Q: What does DFT-r2SCAN give for the (100) surface of Zn3Al2S6 in C2?
A: The surface energy per unit area is 0.69 J m⁻².

Task: estimate the a fit to the RPA's screening (on r2SCAN's bands) result for Ca3Ga2P4 in C2/c.
Answer: range-separation parameter 1.24 Å⁻¹

Q: What does DFT-r2SCAN give for Sc6Mg3O in R-3m?
A: The mean atomic volume is 21.4 Å³/atom.

Task: estimate the DFT-r2SCAN result for Hf4SnN3 in P63/mmc.
Answer: bulk modulus 201 GPa

Q: What does r2SCAN+D4 give for an As3Se4(10-17) slab in R-3m?
A: The surface energy per unit area is 0.18 J m⁻².

Q: What does the RPA on a reaction (on r2SCAN's orbitals) give for monteponite (CdO) (reaction: release_O2)?
A: The RPA O2 release energy is 5.04 eV per molecule.

Task: estimate the DFT-r2SCAN result for Zr2ZnSn3 in Pmma (spin-unpolarized).
Answer: ρ 7.73 g/cm³, cohesive energy Ec 4.17 eV per atom and D(EF) 0.418 per eV per atom

Task: estimate the DFT-r2SCAN result for ZrNiHg in Cmcm.
Answer: ρ 10.84 g/cm³, energy above the convex hull of competing phases -8 meV atom⁻¹, cohesive energy Ec 3.98 eV per atom and D(EF) 0.42 per eV per atom

Task: estimate the HSEsol result for ordered ZnSiSb1.9375As0.0625 in C2.
Answer: total magnetic moment per atom 0.00 Bohr magnetons per atom

Q: What does the study of a defect (r2SCAN, along one configuration coordinate) give for substitutional Cr on the Cu site in Cu3In2GaSe6 in C2?
A: The FWHM of the defect emission band at room temperature is 0.14 eV.

Q: What does RPBE give for the (111) surface of Hf2Mn in Fd-3m (slab: large)?
A: The RPBE adsorption energy of N is -3.30 eV.

Q: What does r2SCAN, against HSE06's band edges give for substitutional Si on the vanadium site in SnV4O12 in C2?
A: The depth of the defect's deepest level from the nearer band edge is 1.71 eV, the acceptor ionization energy is 1.71 eV, the classical capture barrier is 0.84 eV and the peak position of the acceptor luminescence band is 1.82 eV.